First-principles data

A (100) slab of SrRhGa (P4/nmm) (8.7 Å film) was studied in r2SCAN+SOC (remark: doubtful: it includes the strain energy of another functional's geometry), where its E_surf equals 1.0 J/m^2. Within MACE-MPA-0 (machine-learned potential), NbCr₇ (C2/m) is found to have a cell volume per atom of 13 Å³ per atom. The (100) surface of ZrPd2Cu (Pmmn) (9.1 Å film) was studied in HISS+SOC, where its workfunction equals 4.3 eV. Within PBEsol, ordered In₀.₅Al₀.₂₅Ga₀.₂₅S (C2) is found to have a longitudinal wave velocity of the polycrystalline aggregate of 3.054 km s⁻¹, a polycrystalline transverse sound velocity of 1.620 km s⁻¹ and an elastic Debye temperature θ_D of 189.0 K. A neutral Se-on-Na antisite in NaPoSe2 (I41/amd) (32-atom cell) was studied in PBEsol (remark: doubtful), where its DOS within ~0.4 eV of E_F equals 0.255 states/eV per atom. A (001) slab of BaMgAg (Pnma) (17.9 Å film) was studied in rev-vdW-DF2 (remark: doubtful: it includes the strain energy of another functional's geometry), where its E_surf equals 0.6 J/m^2. Within PBEsol+D3(BJ), an ultrathin sheet of tolbachite (CuCl₂) (1 layer) is found to have a net magnetization of 0.0 μB per atom. I substituting for Cl (2-fold site) in K2NaIrCl6 (I4/m) (1 in 18) was studied in PBEsol, where its energy of substitution equals 0.8 eV.